- cubic LaZn(110) on a cubic HfN(100) substrate: r2SCAN+rVV10 work of separation 2.07 J/m², shortest distance across 2.23 Å, contact potential 0.96 eV
- bilayer Ti2PTe2: r2SCAN+rVV10 normal stiffness 47.8 GPa/nm, shear stiffness 15.6 GPa/nm, gap between the layers' outermost nuclei 3.430 Å
- NiSi(001)/Si(001) interface with In substituted for Si, 0.56×10¹⁴ per cm²: r2SCAN (remark: the contact is strongly strained; an idealized interface; this method failed its lab check) segregation energy (from the interior of Si) -1.55 eV, segregation energy (from the interior of NiSi) -0.95 eV
- cubic HfN(100) contact to orthorhombic Si2CN4(100): r2SCAN+rVV10 with HSE06 band edges (remark: this method failed a lab check: a barrier's change between two metals on one substrate) electron barrier 2.62 eV, hole barrier 3.15 eV
- interface of GaSb0.5625As0.4375 with InP, strained to InP (110): HSE06 + spin-orbit coupling electron barrier from the first layer into the second -0.201 eV, hole barrier from the first layer into the second 0.890 eV, calculated first layer's gap 0.695 eV, calculated second layer's gap 1.384 eV
- P3221 SiO2(10-10) on monolayer MoS2: r2SCAN+rVV10 (remark: an idealized interface; this method failed its lab check) inverse interface capacitance with frozen ions 5.2 m²/F, added equivalent oxide thickness with frozen ions 1.8 Å
- RuGa on GaAs(110): r2SCAN interface energy 0.96 J/m²
- hexagonal Dy(10-10) contact to orthorhombic KNbO3(100): r2SCAN+rVV10 with HSE06 band edges (remark: this method failed a lab check: a barrier's change between two metals on one substrate; 4f levels left out) electron barrier 0.01 eV, hole barrier 3.28 eV
- tetragonal Mo3B2(100) on a trigonal Mg3Nb6O11(01-12) substrate: r2SCAN+rVV10 shortest distance across 1.94 Å, interface dipole 1.22 eV
- cubic NiAl(110) on a tetragonal CdSiAs2(110) substrate: r2SCAN+rVV10 shortest distance across 2.27 Å, interface dipole 0.42 eV
- Ta3Sn on CdZnTe2(001): r2SCAN with HSE06 band edges (remark: this method failed its lab check) electron barrier 0.81 eV, hole barrier 0.67 eV
- InAs/In0.1875Al0.8125As0.1875Sb0.8125 on GaSb(001): HSE06 + spin-orbit coupling electron barrier from the first layer into the second 1.398 eV, hole barrier from the first layer into the second -0.204 eV, calculated first layer's gap 0.263 eV, calculated second layer's gap 1.457 eV
- monoclinic Ag2ZnSiS4(010) on an orthorhombic Cu2CdGeS4(010) substrate: r2SCAN+rVV10 work of separation 0.76 J/m², shortest distance across 2.29 Å, interface dipole 0.42 eV
- rhombohedral BaGeF6(10-10) on a cubic C(100) substrate: r2SCAN+rVV10 work of separation 0.29 J/m², shortest distance across 2.59 Å, interface dipole 0.05 eV
- interface of Ag0.5K0.5NbO3 with KNbO3, strained to SrTiO3 (001): a dielectric-dependent hybrid + spin-orbit coupling (remark: this method failed a lab check: barrier for electrons) electron barrier from the first layer into the second -0.120 eV
- C2/m Nb6C5(021) on P4mm PbTiO3(100): r2SCAN+rVV10 with HSE06 band edges (remark: this method failed a lab check: a barrier's change between two metals on one substrate) electron barrier 0.29 eV, hole barrier 2.57 eV